Compound	System	Theory	Remark	Log10 of the forward rate constant in s⁻¹ (200 °C)	Log10 of the forward rate constant in s⁻¹ (300 °C)	Log10 of the forward rate constant in s⁻¹ (400 °C)	Log10 of the reaction probability per collision from the gas (300 °C, if the layer doesn't block it)
reaction Ni(CH2CHCH2)(Cp)* → Ni(CH2CHCH2)* + (Cp)* on Al/Ni-terminated NiAl(110) precovered with 10.7 H per nm²	in-plane cell area 0.94 nm²	harmonic transition-state theory on optB88-vdW//rev-vdW-DF2	the same calculation in rev-vdW-DF2 missed its lab check on clean surfaces' barriers; a lower path may have been missed; DFT didn't follow the whole path; may be too fast, as any rise to the separated fragments isn't counted	4.1	5.6	6.6	-5.7